Compound  Space group  System  Method  Remark  Result
Zr2GaBi  Amm2  (010) surface, 3.9 Å film  DFT-PBE  -  work function φ 4.00 eV
In3AlO6  R3, no. 146  neutral Al self-interstitial, 40-atom supercell  DFT-PBE  -  greatest distance moved by any host atom 0.696 angstrom
Ti2CoNiSi8  Cmmm, no. 65  -  DFT-PBE  -  unit-cell parameter a 7.132 angstrom; cell length b 13.92 angstrom; c-axis length 3.571 angstrom
VMoCo2Ni2  C2, no. 5  -  PET-OMat-S (machine-learned potential)  -  Hill-averaged shear modulus GH 81.74 GPa; modulus of elasticity (Hill average) 218.2 GPa; max. Γ phonon freq. (computed cell) 280.1 1/cm; excess enthalpy over a mechanical mixture of C2/m VMoNi4 and C2/m VMoCo4 9.429 meV atom⁻¹; Hill-averaged Poisson ratio 0.335; polycrystalline longitudinal sound velocity 6.051 km/s
pyrite-type zinc diselenide(110) slab  -  4.4 Å thick  PBE0@PBE  -  electron affinity 3.56 eV
magnesium tantalate(001) slab  P4_2/mnm, no. 136  9.2 Å thick  PET-OMat-S (machine-learned potential)  -  E_surf 1.81 J/m²
CoAg(11-20) slab  P-6m2, no. 187  8.0 Å thick  PET-OMat-S (machine-learned potential)  -  E_surf 0.85 J/m²
Ag3In2BiO6(010) slab  C2/m, no. 12  10.2 Å thick  DFT (r2SCAN)  -  VBM depth below vacuum 5.18 eV
MnCoPb(11-20) slab  P6_3/mmc, no. 194  9.0 Å thick  DFT-PBE  -  E_surf 0.39 J/m²
BaPb  Cmcm, no. 63  -  DFT-PBEsol  doubtful  Fermi velocity averaged over the Fermi surface 3.632 10⁵ m/s
Mn2Fe3  Fmmm, no. 69  -  MEAM (force field)  without LO-TO splitting  top zone-centre optical mode 263 1/cm
Ga4AlAs5  Cm, no. 8  -  DFT-PBEsol  doubtful: it relaxed to a cell whose proportions differ from the given one's by over 8%  lowest zone-center optical phonon frequency (negative if imaginary) 42.15 1/cm
NbSb5O6  I4/mmm  -  MACE-MPA-0 (machine-learned potential)  -  volume per atom 16.8 Å3/atom
OsFeSb3As  Pm, no. 6  -  DFT-PBEsol  -  unit-cell parameter a 5.740 angstrom; cell length b 3.119 angstrom; c-axis length 6.432 angstrom; interaxial angle β in the conventional cell 91.14 deg
bcc strontium(110) slab  -  6.6 Å thick  DFT (LDA)  doubtful  mean density of states in a window of roughly ±0.2 eV centred on EF 1.024 states/eV per atom
TiPtSi  Pnma  (010) surface, 3.8 Å film  MACE-MPA-0+D3(BJ) (machine-learned potential)  -  E_surf 2.74 J/m²